We ran HSE06@PBE on wurtzite aluminium arsenide (+3% biaxial strain in the (0001) plane, other dimensions held) and found that its calculated direct gap E_g,dir is 1.876 eV. As measured, unstrained AlAs (F-43m) has a smallest direct gap of 3.02 eV (300 K).

When orthorhombic TiNbMo2 in Imm2 (+1.6% uniaxial strain along [100]) is calculated with GGA-PBEsol, the DOS within ~0.2 eV of E_F is 0.855 states/eV per atom, the average Fermi velocity is 4.266 10⁵ m/s, the strain-induced change in total energy is 2.681 meV per atom and the uniaxial tensile stress (negative in compression) is 3.614 GPa.